r²SCAN+rVV10//rev-vdW-DF2 gives the surface reaction CH<sub>3</sub>CHC_ads → CH<sub>2</sub>CHC_ads + H_ads on single-crystal Mo(321) (remark: the same calculation in rev-vdW-DF2 missed its lab check) an activation barrier from the adsorbed reactant of 0.18 eV. RPBE//rev-vdW-DF2 gives the reaction SiI3CH3* → SiI2CH3* + I* on Si-terminated ZrSi2(021) (axes c < a < b) (remark: the reactant is unbound in this method, so this means little; the top lies below the separated reactants or products) an activation barrier from the adsorbed reactant of -0.03 eV. r²SCAN+rVV10//rev-vdW-DF2 gives the surface reaction Mo(NH)Cl<sub>3</sub>(ads) → MoNCl<sub>3</sub>(ads) + H(ads) on the Mo/N-terminated (001) plane of β-Mo<sub>2</sub>N (remark: the same calculation in rev-vdW-DF2 missed its lab check; the program warned about an electronic state) an activation barrier from the adsorbed reactant of 1.08 eV. RPBE//rev-vdW-DF2 predicts that the surface reaction CCHNHC_ads → CCHNC_ads + H_ads on single-crystal Ni(111) has an activation barrier from the adsorbed reactant of 1.65 eV. optB88-vdW//rev-vdW-DF2 gives the reaction CH3C(CH)C(CH2)CH3* → CH3C(CH)C(CH)CH3* + H* on Ru(10-11) (remark: the same calculation in rev-vdW-DF2 missed its lab check) an activation barrier from the adsorbed reactant of 0.33 eV. rev-vdW-DF2 gives the reaction Ir(EtCp)(cod)* → Ir(cyclo[C(CHCH3)CHCHCHCH])(cod)* + H* on Ir(111) precovered with 1.2 (EtCp) per nm² (1.61 nm² cell, cod: 1,5-cyclooctadiene) (remark: this method missed its lab check on clean surfaces' barriers; the barrier may be too high, as the path starts above the reactants' lowest state) an activation barrier from the adsorbed reactant of 0.93 eV. r²SCAN+rVV10//rev-vdW-DF2 gives the reaction Ru(CH3C(O)CC(CH3)O)(acac)2* → Ru(acac)2* + CH3C(O)CC(CH3)O* on Al-terminated RuAl(100) (acac: acetylacetonate) (remark: the same calculation in rev-vdW-DF2 missed its lab check; close to its periodic image, so may depend on the cell's size) an activation barrier from the adsorbed reactant of 0.95 eV. rev-vdW-DF2 gives the cleavage of adsorbed TiNCl3 into adsorbed TiCl3 and one N adatom on the (N,Ti)-terminated (100) face of TiN (remark: this method missed its lab check) an activation barrier from the adsorbed reactant of 2.46 eV.